Simulation summary

Within GGA-PBE, the (100) facet of Hg3SeTe2 (I-4m2) (4.5 Å thick film) (remark: doubtful: it includes the strain energy of another functional's geometry) is found to have a surface energy of 0.08 J/m².
The (001) surface of orthorhombic NiGe (Pnma) (5.7 Å film) was studied in PET-OMat-S (machine-learned potential), where its surface energy equals 1.18 J/m².